First-principles data

Na3Li2Ge3 (sodium lithium germanide) (P6_3/mcm, no. 193) | r²SCAN | formation energy: -0.11 eV/atom
TiTaVO6 (titanium tantalum vanadium oxide) (P-42_1m, no. 113) | HSE06, on the structure from r2SCAN | electronic permittivity: 5.49